DFT results

According to HSE06, polar orthorhombic (Pca21) HfO2 with Y on 6.25% of the cation sites and V on 6.25% of the cation sites (stress-free, one quasi-random Hf28Y2V2O64 cell) has an average clamped static dielectric constant of 28.1, a clamped static relative permittivity along a (long axis) of 21.7, a κ along b (static, fixed strain) of 29.8 and a static relative permittivity ε_r along the polar c-axis at constant strain of 32.8.
According to HSE06, monoclinic P21/c ZrO2 co-doped with Ge (3.12%) and Ce (3.12%) on the cation sublattice (cell and ions relaxed to zero stress, single Zr30GeCeO64 SQS cell) has an average clamped static dielectric constant of 19.6, an ε_min^S (static, smallest principal value) of 16.9, a second-largest principal static permittivity at constant strain of 20.1 and a maximum principal value of the clamped static dielectric tensor (constant strain) of 21.9.
According to r²SCAN, o-Hf0.5Zr0.5O2 (Pca2_1) anion-doped with Se on 1.56% of the anion sublattice (cell and ions relaxed to zero stress, single Hf16Zr16O63Se SQS cell) has an average clamped static dielectric constant of 24.4, a clamped static relative permittivity along a (long axis) of 21.7, a κ along b (static, fixed strain) of 26.3 and a static relative permittivity ε_r along the polar c-axis at constant strain of 25.2.
According to r²SCAN+rVV10, monoclinic P21/c HfO2 co-doped with Sr (6.25%) and Mo (6.25%) on the cation sublattice (cell and ions relaxed to zero stress, single Hf28Sr2Mo2O64 SQS cell) has an average clamped static dielectric constant of 19.9, an ε_min^S (static, smallest principal value) of 16.0, a second-largest principal static permittivity at constant strain of 21.2 and a maximum principal value of the clamped static dielectric tensor (constant strain) of 22.4.
At the LDA level, rutile TiO2 with 1 Be for Ti and 1 W for Ti in 16 formula units (lowest arrangement found, stress-free, space group P1, the ideal rutile cell's axes a ≤ b, single domain at 0 K and fixed strain) (remark: the same calculation in r2SCAN+rVV10 missed its lab check; the rutile cell is partly reconstructed; the rutile cell can't hold a distortion that may lower it; the cell is polar, so this may be a frozen ferroelectric's response; undoped rutile TiO2 comes out much too soft) shows a directionally averaged static relative permittivity ε_r of 111, an ε_s along a of 86.1, a static permittivity in the b direction of 102 and a static relative permittivity along the c axis of 143.
According to PBEsol, polar orthorhombic (Pca21) Hf0.5Zr0.5O2 with Sr on 3.12% of the cation sites, compensating vacancies on 1.56% of the O sites and uncompensated vacancies on 3.12% of the O sites (stress-free, one quasi-random Zr16Hf15SrO61 cell) (remark: not checked against measurements) has an average clamped static dielectric constant of 25.6, a one third of the trace of the optical dielectric tensor of 5.80, a clamped static relative permittivity along a (long axis) of 23.2, a κ along b (static, fixed strain) of 27.3 and a static relative permittivity ε_r along the polar c-axis at constant strain of 26.4.
At the PBEsol level, the Ruddlesden-Popper phase Ba4Ti3O10 ((001) film at -2% biaxial strain, space group Fmm2, the ideal Ruddlesden-Popper cell's axes a ≤ b, single domain at 0 K and fixed strain) (remark: the same calculation in r2SCAN+rVV10 missed its lab check; functionals disagree on whether it's polar; the soft mode is very sensitive to the pseudopotentials; the cell is polar, so this may be a frozen ferroelectric's response) shows a directionally averaged static relative permittivity ε_r of 311, a static relative permittivity along the film normal of 60.8, an ε_s along a of 437, a static permittivity in the b direction of 437 and a static relative permittivity along the c axis of 60.8.
At the PBEsol level, HfO2 in the tetragonal P42/nmc phase with Se at an anion-site fraction of 3.12% (relaxed lattice, Hf32O62Se2 simulation cell) (remark: the same calculation in r2SCAN+rVV10 missed its lab check; the tetragonal cell is distorted, and is tetragonal only on average) shows an average clamped static dielectric constant of 28.5, an ε_min^S (static, smallest principal value) of 20.4, a second-largest principal static permittivity at constant strain of 30.6 and a maximum principal value of the clamped static dielectric tensor (constant strain) of 34.5.
According to LDA, perovskite CaTiO3 with 1 K on the Ca site and 1 Ta on the Ti site in 8 formula units (monodomain at 0 K and constant strain, one unstressed quasi-random configuration, SG P1, pseudocubic lattice parameters a ≤ b ≤ c) (remark: the same calculation in r2SCAN+rVV10 missed its lab check; the perovskite cell's tilts and polarity may come from its cation order; the cell is polar, so this may be a frozen ferroelectric's response; r2SCAN+rVV10 overestimates undoped CaTiO3's permittivity) has a directionally averaged static relative permittivity ε_r of 216, an ε_s along a of 160, a static permittivity in the b direction of 383 and a static relative permittivity along the c axis of 105.
According to HSE06, tetragonal P42/nmc ZrO2 with La and V substituting 3.12% and 3.12% of the cations, respectively (cell and ions relaxed to zero stress, single Zr30LaVO64 SQS cell) (remark: the same calculation in r2SCAN+rVV10 missed its lab check) has an average clamped static dielectric constant of 44.9, an ε_min^S (static, smallest principal value) of 20.9, a second-largest principal static permittivity at constant strain of 55.9 and a maximum principal value of the clamped static dielectric tensor (constant strain) of 58.0.
According to r²SCAN+rVV10, polar orthorhombic (Pca21) HfO2 with Sc on 12.5% of the cation sites and W on 6.25% of the cation sites (stress-free, one quasi-random Hf26Sc4W2O64 cell) has an average clamped static dielectric constant of 22.5, a clamped static relative permittivity along a (long axis) of 19.3, a κ along b (static, fixed strain) of 24.7 and a static relative permittivity ε_r along the polar c-axis at constant strain of 23.4.
At the LDA level, rock-salt SrO with 4 Ba for Sr in 16 formula units (one quasi-random cell, stress-free, space group P1, pseudocubic axes a ≤ b ≤ c, single domain at 0 K and fixed strain) (remark: the same calculation in r2SCAN+rVV10 missed its lab check) shows a directionally averaged static relative permittivity ε_r of 29.7, an ε_s along a of 32.3, a static permittivity in the b direction of 28.8 and a static relative permittivity along the c axis of 28.1.
According to PBEsol, Sr-site co-doped Ruddlesden-Popper Sr4Ti3O10 (1 La + 1 Na per 2-formula-unit cell) (lowest-energy configuration located, stress-free, space-group symmetry P1, ideal Ruddlesden-Popper axes with a ≤ b, clamped single domain at 0 K) (remark: the same calculation in r2SCAN+rVV10 missed its lab check; the Ruddlesden-Popper cell can't hold tilts that may lower it; the cell is polar, so this may be a frozen ferroelectric's response) has a directionally averaged static relative permittivity ε_r of 108, an ε_s along a of 157, a static permittivity in the b direction of 139 and a static relative permittivity along the c axis of 27.8.
According to r²SCAN+rVV10 with PBEsol's Born charges and ε∞, perovskite-type SrZrO3 co-doped on the Zr sublattice with 1 Mg and 2 Nb per 8 formula units (lowest-energy configuration located, stress-free, space-group symmetry P-1, a_pc ≤ b_pc ≤ c_pc, clamped single domain at 0 K) (remark: this method missed its lab check) has a directionally averaged static relative permittivity ε_r of 43.8, an ε_s along a of 45.8, a static permittivity in the b direction of 45.0 and a static relative permittivity along the c axis of 40.5.
At the LDA level, perovskite BaTiO3 with 2 K on the Ba site and 2 Ta on the Ti site in 8 formula units (one SQS model, zero stress, Cm phase, pseudocubic setting a ≤ b ≤ c, monodomain state at 0 K, mechanically clamped) (remark: the same calculation in r2SCAN+rVV10 missed its lab check; the cell is polar, so this may be a frozen ferroelectric's response) shows a directionally averaged static relative permittivity ε_r of 64.4, an ε_s along a of 74.6, a static permittivity in the b direction of 74.6 and a static relative permittivity along the c axis of 43.9.
According to r²SCAN+rVV10 with PBEsol's Born charges and ε∞, PbTiO3 perovskite ((111) film at +2% biaxial strain, space group Cm, pseudocubic axes a ≤ b ≤ c, single domain at 0 K and fixed strain) (remark: this method missed its lab check; the cell is polar, so this may be a frozen ferroelectric's response) has a directionally averaged static relative permittivity ε_r of 189, a static relative permittivity along the film normal of 157, an ε_s along a of 263, a static permittivity in the b direction of 263 and a static relative permittivity along the c axis of 41.3.
According to PBEsol, monoclinic (P21/c) ZrO2 with Sc on 12.5% of the cation sites and Mo on 6.25% of the cation sites (stress-free, one quasi-random Zr26Sc4Mo2O64 cell) has an average clamped static dielectric constant of 22.2, an ε_min^S (static, smallest principal value) of 17.7, a second-largest principal static permittivity at constant strain of 23.0 and a maximum principal value of the clamped static dielectric tensor (constant strain) of 25.7.
According to r²SCAN, polar orthorhombic (Pca21) Hf0.5Zr0.5O2 with Ba on 6.25% of the cation sites and compensating vacancies on 3.12% of the O sites ((001) film, 0% biaxial strain, one Hf15Zr15Ba2O62 SQS) (remark: not checked against measurements) has an average clamped static dielectric constant of 24.4, an out-of-plane static dielectric constant at fixed strain of 26.8, a one third of the trace of the optical dielectric tensor of 4.80, a clamped static relative permittivity along a (long axis) of 22.0, a κ along b (static, fixed strain) of 24.5 and a static relative permittivity ε_r along the polar c-axis at constant strain of 26.8.
At the LDA level, polar orthorhombic Hf0.5Zr0.5O2 (No. 29) with 3.12% of the anions replaced by N and 1.56% of the O sites vacant to balance charge ((111) film, -2% biaxial strain, one Hf16Zr16O61N2 SQS) (remark: not checked against measurements) shows an average clamped static dielectric constant of 22.1, an out-of-plane static dielectric constant at fixed strain of 23.1, a one third of the trace of the optical dielectric tensor of 5.43, a clamped static relative permittivity along a (long axis) of 19.3, a κ along b (static, fixed strain) of 23.2 and a static relative permittivity ε_r along the polar c-axis at constant strain of 23.6.
According to PBEsol, Ruddlesden-Popper Sr4Hf3O10 ((001) film at +2% biaxial strain, space group P21/c, the ideal Ruddlesden-Popper cell's axes a ≤ b, single domain at 0 K and fixed strain) (remark: not checked against measurements; the Ruddlesden-Popper cell can't hold tilts that may lower it) has a directionally averaged static relative permittivity ε_r of 34.7, a static relative permittivity along the film normal of 18.8, an ε_s along a of 42.6, a static permittivity in the b direction of 42.6 and a static relative permittivity along the c axis of 18.9.
At the r²SCAN+rVV10 level, Gd,Si-codoped t-Hf0.5Zr0.5O2 (P42/nmc) with 6.25% Gd and 3.12% Si on the cation sublattice and 1.56% of O sites vacant for charge compensation (cell and ions relaxed to zero stress, single Zr15Hf14Gd2SiO63 SQS cell) (remark: this method missed its lab check) shows an average clamped static dielectric constant of 34.8, an ε_min^S (static, smallest principal value) of 20.5, a second-largest principal static permittivity at constant strain of 40.6 and a maximum principal value of the clamped static dielectric tensor (constant strain) of 43.2.
According to r²SCAN+rVV10, polar o-ZrO2 co-doped on the cation sublattice with Sr (3.12%) and Nb (6.25%) (cell and ions relaxed to zero stress, single Zr29Nb2SrO64 SQS cell) has an average clamped static dielectric constant of 26.4, a clamped static relative permittivity along a (long axis) of 22.5, a κ along b (static, fixed strain) of 28.7 and a static relative permittivity ε_r along the polar c-axis at constant strain of 27.8.
According to LDA, a perovskite superlattice with SrTiO3 and SrZrO3 layered parallel to the (001) plane ((1,3) stacking, σ = 0, Pc, pseudocubic setting, a ≤ b, single domain, 0 K, clamped (fixed-strain) response) (remark: not checked against measurements; the cell is polar, so this may be a frozen ferroelectric's response; omits the quantum motion that keeps real SrTiO3 non-polar) has a directionally averaged static relative permittivity ε_r of 39.4, a static dielectric constant perpendicular to the layers of 45.9, an ε_s along a of 36.2, a static permittivity in the b direction of 36.2 and a static relative permittivity along the c axis of 45.9.
At the r²SCAN+rVV10 with PBEsol's Born charges and ε∞ level, anatase TiO2 with 1 In for Ti and 1 P for Ti in 16 formula units (lowest arrangement found, stress-free, space group Pm, the ideal anatase cell's axes a ≤ b, single domain at 0 K and fixed strain) (remark: this method missed its lab check; the cell is polar, so this may be a frozen ferroelectric's response) shows a directionally averaged static relative permittivity ε_r of 56.7, an ε_s along a of 86.5, a static permittivity in the b direction of 60.3 and a static relative permittivity along the c axis of 23.2.